crystal  space group  system  method  remark  result
InGaZnO$_4$ (amorphous, quench rate = 3 K/ps)  -  random O atom, free of defects  r2SCAN with half a core hole  such values missed their lab check; a learned potential made the glass  1σ scatter in the centre of gravity of the oxygen K-edge absorption among 32 sites 0.35 eV; mean O K-edge absorption centroid energy of the 6 O atoms bonded to 2 Ga and 1 Zn (window 528–548 eV, broadening 1 eV, energy scale calibrated to the measured peak of ZnO) 539.17 eV; mean O K-edge absorption centroid energy of the 3 O atoms bonded to 1 Ga and 2 Zn (window 528–548 eV, broadening 1 eV, energy scale calibrated to the measured peak of ZnO) 539.11 eV; E$_{centroid}$ (O K-edge XAS, 528–548 eV, 1 eV broadening, calibrated to expt. ZnO peak, avg. of the 3 sites bonded to 2 In + 1 Ga + 1 Zn) 538.67 eV; mean O K-edge absorption centroid energy of the 3 O atoms bonded to 3 In and 1 Ga (window 528–548 eV, broadening 1 eV, energy scale calibrated to the measured peak of ZnO) 538.66 eV; E$_{centroid}$ (O K-edge XAS, 528–548 eV, 1 eV broadening, calibrated to expt. ZnO peak, avg. of the 3 sites bonded to 1 In + 1 Ga + 1 Zn) 538.88 eV
one Ag adatom on Cl/Si(100)-(2×1) with Cl–Si–Si–Cl dimers  -  -  rev-vdW-DF2  the same calculation in r2SCAN+rVV10 missed its lab check on barriers  lowest hopping diffusion barrier 0.156 eV; ΔE$_{hop}$, second easiest direction 0.536 eV
InP (indium(III) phosphide)  -  germanium interstitial migration, path: the lowest for long-range travel, charge +2  hybrid DFT (HSE06)  the same calculation in r2SCAN missed its lab check  migration volume (positive if pressure raises the barrier) 3.3 Å³; strain derivative of the migration barrier for biaxial strain in the (001) plane (tensile positive) -13 meV/%; lowest (signed) strain coefficient of the migration energy among orientations, under uniaxial tension along [110] -32 meV/%; upper limit over orientations of the slope of hopping barrier versus tensile strain, uniaxial loading along [110] 19 meV/%
process Si(SiH$_3$)F$_2$(g) + e⁻ → Si(SiH$_3$)F(g) + F⁺(g) + 2e⁻  -  -  CCSD(T)//ωB97X-D3(BJ)  not checked against measurements  0 K thermochemical threshold energy 22.71 eV
polar orthorhombic (Pca21) ZrO2 with Y on 6.25% of the cation sites, compensating vacancies on 1.56% of the O sites and uncompensated vacancies on 3.12% of the O sites  -  stress-free, one quasi-random Zr30Y2O61 cell, uniform polarization reversal with the polar and spacer layers swapping roles  r2SCAN+rVV10  not checked against measurements; an electronic state is unsure  ΔE between final and initial polarization states, E$_{final}$ − E$_{initial}$, with dopants kept on their original sites 13.7 meV per formula unit; spontaneous polarization P$_s$ (half the switched charge along c) 51.0 μC/cm²
Ge(100)-(2×1), with one OH and one H on each dimer, and every OH on the same side of the row  -  band of the O-H stretch of weakly hydrogen-bonded OH bonded to Ge (2 modes per cell) at the reacting site after the step O-H* + SiMe3(NMe2) → O-SiMe3* + HNMe2, 1.3 nm² cell  DFT-PBEsol  the product may have lower forms  harmonic vibrational frequency (intensity-weighted average) 3453 1/cm
gaseous CF3NF2  -  name: pentafluoromethylamine  ωB97M-V//ωB97X-D3(BJ)  -  vertical ionization energy 12.53 eV; ionization energy (adiabatic) 11.25 eV
monoclinic zirconium dioxide  P2$_1$/c, monoclinic  sulfur-on-oxygen substitution, most stable configuration of each charge state  DD-r2SCAN  the supercell may bias an open shell's anisotropy; not checked against measurements  change in formation energy per unit tensile biaxial strain in the (001) plane for charge state -1 with the Fermi level at the valence band maximum -315 meV/%; strain derivative of the defect formation energy under uniaxial tension along [100], charge state -1, Fermi level at the VBM -51 meV/%